* YMn₄Cu₄Al₄ (I4/mmm): r2SCAN meta-GGA formation energy per atom -0.24 eV atom⁻¹
* NaH<sub>2</sub>F<sub>3</sub> (Cmcm): GGA-PBE shear modulus 6.8 GPa, modulus of elasticity 18 GPa
* Rb<sub>3</sub>Sb<sub>7</sub> (R3c): HSE06 hybrid DFT calculated E<sub>g</sub> 1.80 eV
* SrCaRe<sub>2</sub>O<sub>6</sub> (P2<sub>1</sub>/m): r2SCAN meta-GGA atomic volume 12.1 Å³ per atom
* BeSnF4 (P21/m): r2SCAN+rVV10 atomic volume 13.8 Å³ per atom
* K<sub>2</sub>FeO<sub>3</sub> (C2/c): r2SCAN+U formation energy per atom -1.61 eV atom⁻¹
* Mn<sub>2</sub>GeN<sub>4</sub> (Fd-3m): r2SCAN meta-GGA formation energy per atom -0.41 eV atom⁻¹
* Gd<sub>2</sub>NiAs<sub>2</sub> (P6<sub>3</sub>/mmc): r2SCAN meta-GGA shear modulus 52 GPa, modulus of elasticity 133 GPa